Simulation summary

formula	theory	remark	harmonic heat capacity (500 K) [J/(g K)]	harmonic heat capacity (600 K) [J/(g K)]
glassy Si10C63N7H20 (at.%, density 2.733 g/cm³)	r2SCAN+rVV10	a learned potential made the glass; the glass is under strong stress	1.25	1.42